Computed values

## the reaction Ir(EtCp)(cod)* + O* → Ir(cyclo[C(CHCH3)CHCHCHCH])(cod)* + OH* on Ir(111) precovered with 5.0 O per nm², 1.61 nm² cell, cod: 1,5-cyclooctadiene
rev-vdW-DF2 results
remark: this method missed its lab check on clean surfaces' barriers
E_a relative to separately adsorbed reactants: 1.11 eV

## the reaction Co(Me-amd)* + H* → Co* + HMe-amd* on Co(0001), HMe-amd: N,N'-dimethylacetamidine, Me-amd: N,N'-dimethylacetamidinate
r2SCAN+rVV10//rev-vdW-DF2 results
remark: the same calculation in rev-vdW-DF2 missed its lab check; the saddle is only one stage's, and another may be higher; DFT didn't follow the whole path
E_a relative to separately adsorbed reactants: 2.00 eV

## the reaction ScCp2Cl* + AlH2* → ScCp2* + AlH2Cl* on Al/Sc-terminated Al3Sc(111)
r2SCAN+rVV10//rev-vdW-DF2 results
remark: the same calculation in rev-vdW-DF2 missed its lab check
E_a relative to separately adsorbed reactants: 0.64 eV

## the reaction CH* + O* → OH* + C* on Ni(111)
r2SCAN+rVV10//rev-vdW-DF2 results
remark: the same calculation in rev-vdW-DF2 missed its lab check
E_a relative to separately adsorbed reactants: 1.79 eV

## the reaction Rh(Cp)* + H* → Rh* + CpH* on Si-terminated MnP-type RhSi(011) (axes b < a < c)
RPBE//rev-vdW-DF2 results
remark: the path may rise further; only an estimate, as no saddle converged
E_a relative to separately adsorbed reactants: 2.51 eV

## MoI₄* + H* -> MoI₃* + HI* step on the Si-terminated Mo₃Si(110) slab
RPBE//rev-vdW-DF2 results
remark: the barrier may be too low, as DFT didn't follow the whole path
E_a relative to separately adsorbed reactants: 1.23 eV

## the reaction C2H2* + O* → CHC* + OH* on Cu(111)
optB88-vdW//rev-vdW-DF2 results
remark: the same calculation in rev-vdW-DF2 missed its lab check
E_a relative to separately adsorbed reactants: 1.17 eV

## the reaction N2H4* + O* → NH2NH* + OH* on Ru(0001) precovered with 5.9 O per nm², 1.02 nm² cell
optB88-vdW//rev-vdW-DF2 results
remark: the same calculation in rev-vdW-DF2 missed its lab check on clean surfaces' barriers; a lower minimum lies just before the saddle
E_a relative to separately adsorbed reactants: 0.33 eV

## PtCl₂(CO)₂_ads + SiH₃_ads → PtCl(CO)₂_ads + SiH₃Cl_ads over PtSi(011) with Si termination (cell axes b < a < c)
r2SCAN+rVV10//rev-vdW-DF2 results
remark: the same calculation in rev-vdW-DF2 missed its lab check; a pose with a barely broken bond is lower; the barrier may be far too high, as the path may not begin at the reactant's lowest pose; further bonds break past the saddle
E_a relative to separately adsorbed reactants: 0.43 eV

## reaction AlCl* + H* → Al* + HCl* on Al-terminated γ-TiAl(110)
rev-vdW-DF2 results
remark: this method missed its lab check
E_a relative to separately adsorbed reactants: 2.63 eV

## H-transfer step CH₃CH₂OH(ad) + hfac(ad) → CH₃CH₂O(ad) + hfacH(ad) on the (111) facet of Rh, Hhfac: hexafluoroacetylacetone (enol), hfac: hexafluoroacetylacetonate
RPBE//rev-vdW-DF2 results
remark: a lower minimum lies just before the saddle
E_a relative to separately adsorbed reactants: 0.28 eV

## step HI* + Cl* → HCl* + I* on Mo(110) with a preadsorbed Cl coverage of 8.9 nm⁻², cell cross-section 1.12 nm^2
rev-vdW-DF2 results
remark: this method missed its lab check on clean surfaces' barriers
E_a relative to separately adsorbed reactants: 0.81 eV

## reaction Si₃H₈* + F* → SiH₃SiH₂SiH₂* + HF* on Ru/Si-terminated CsCl-type RuSi(110)
rev-vdW-DF2 results
remark: this method missed its lab check; an adsorbate has partly split; a lower minimum lies just before the saddle
E_a relative to separately adsorbed reactants: 1.33 eV

## the reaction Al(C2H5)3Cl* + NiCl* → Al(C2H5)2Cl* + Ni(C2H5)Cl* on Al/Ni-terminated NiAl(110)
r2SCAN+rVV10//rev-vdW-DF2 results
remark: the same calculation in rev-vdW-DF2 missed its lab check; only an estimate, as no saddle converged; the top lies below the separated reactants or products
E_a relative to separately adsorbed reactants: -0.04 eV

## reaction Ti(N(CH3)2)2(NH)* + H* → Ti(N(CH3)2)(NH)* + HN(CH3)2* on N/Ti-terminated TiN(100)
optB88-vdW//rev-vdW-DF2 results
remark: the same calculation in rev-vdW-DF2 missed its lab check; the saddle is only one stage's, and another may be higher; DFT didn't follow the whole path
E_a relative to separately adsorbed reactants: 1.59 eV

## *TaBr₅ + *AlCl₃ → *AlBrCl₃ + *TaBr₄ on Al-terminated Al₃Ta(110)
optB88-vdW//rev-vdW-DF2 results
remark: the same calculation in rev-vdW-DF2 missed its lab check; close to its periodic image, so may depend on the cell's size; further bonds break past the saddle
E_a relative to separately adsorbed reactants: 0.50 eV

## *NH₂ + *O → *NH + *OH over Mo/N-terminated β-phase Mo₂N(001)
rev-vdW-DF2 results
remark: this method missed its lab check
E_a relative to separately adsorbed reactants: 1.06 eV

## elementary reaction Ta(CH₃)₂* + H* → Ta(CH₃)* + CH₄* on ε-TaN(101̄1) with N termination
r2SCAN+rVV10//rev-vdW-DF2 results
remark: the same calculation in rev-vdW-DF2 missed its lab check; the saddle is only one stage's, and another may be higher; DFT didn't follow the whole path
E_a relative to separately adsorbed reactants: 1.99 eV

## Br* + Si₂H₆* → HBr* + SiH₃SiH₂* on Si-terminated C54-structured TiSi₂(111)
r2SCAN+rVV10//rev-vdW-DF2 results
remark: the same calculation in rev-vdW-DF2 missed its lab check
E_a relative to separately adsorbed reactants: 1.09 eV

## reaction Ta(N(CH3)2)* + H* → Ta* + HN(CH3)2* on Si-terminated TaSi2(10-12)
optB88-vdW//rev-vdW-DF2 results
remark: the same calculation in rev-vdW-DF2 missed its lab check; the saddle is only one stage's, and another may be higher; DFT didn't follow the whole path
E_a relative to separately adsorbed reactants: 1.85 eV

## the reaction CH2CN* + O* → CHCN* + OH* on W(110)
r2SCAN+rVV10//rev-vdW-DF2 results
remark: the same calculation in rev-vdW-DF2 missed its lab check
E_a relative to separately adsorbed reactants: 1.82 eV

## reaction NH* + O* → OH* + N* on Si-terminated CoSi2(111) precovered with 5.4 SiCl per nm², cell cross-section 1.12 nm^2
RPBE//rev-vdW-DF2 results
remark: a lower minimum lies just before the saddle; only an estimate, as no saddle converged; the top lies below the separated reactants or products
E_a relative to separately adsorbed reactants: 0.38 eV

## surface reaction AlF(ads) + H(ads) → Al(ads) + HF(ads) on Al-terminated RuAl(100)
r2SCAN+rVV10//rev-vdW-DF2 results
remark: the same calculation in rev-vdW-DF2 missed its lab check; a lower path, on which other bonds change too, may exist; a lower minimum lies just before the saddle
E_a relative to separately adsorbed reactants: 2.49 eV

## the reaction Al(CH3)2* + CuCl* → Al(CH3)2Cl* + Cu* on Al-terminated θ-CuAl2(001)
rev-vdW-DF2 results
remark: this method missed its lab check; the saddle is only one stage's, and another may be higher; a lower minimum lies just before the saddle; DFT didn't follow the whole path
E_a relative to separately adsorbed reactants: 0.04 eV

## formation of Al(N(CH₃)₂)3Br* and TiBr₃* from Al(N(CH₃)₂)3* and TiBr₄* on the Al termination of Al₃Ti(110)
r2SCAN+rVV10//rev-vdW-DF2 results
remark: the same calculation in rev-vdW-DF2 missed its lab check; may include the slab's own magnetism; the program warned about an electronic state
E_a relative to separately adsorbed reactants: 1.20 eV

## surface reaction CoH(PF₃)₄(ads) + H(ads) → Co(PF₃)₄(ads) + H₂(ads) on Co/Si-terminated CoSi(100)
optB88-vdW//rev-vdW-DF2 results
remark: the same calculation in rev-vdW-DF2 missed its lab check
E_a relative to separately adsorbed reactants: 0.33 eV

## the reaction Ni(CH2CHCH2)(Cp)* + H* → Ni(CH2CHCH2)* + CpH* on Ni/Si-terminated NiSi(010) (axes b < a < c)
optB88-vdW//rev-vdW-DF2 results
remark: the same calculation in rev-vdW-DF2 missed its lab check; the path may rise further; only an estimate, as no saddle converged
E_a relative to separately adsorbed reactants: 0.76 eV

## reaction MoCp2* + H* → Mo(Cp)* + CpH* on Mo/Si-terminated tetragonal MoSi2(110)
r2SCAN+rVV10//rev-vdW-DF2 results
remark: the same calculation in rev-vdW-DF2 missed its lab check; the saddle is only one stage's, and another may be higher; DFT didn't follow the whole path
E_a relative to separately adsorbed reactants: 1.35 eV